Computed values

crystal & space group & theory & remark & result \\
\hline
Au3GeS4 & I-42m, tetragonal & DFT-HSE06 & - & bulk modulus K 76 GPa \\
Ca2BeSbBi & Cmc21, orthorhombic & DFT-PBEsol & without LO-TO splitting & ω_max(Γ) 373 cm^-1 \\
TiNb2AlC3 & R3m & DFT-r2SCAN & - & density of electronic states g(E) within roughly 0.2 eV on either side of the Fermi level 0.628 states/eV per atom \\
BiN2F5 & Immm, orthorhombic & GW (G0W0@HSE06) & - & calculated energy band gap 6.96 eV \\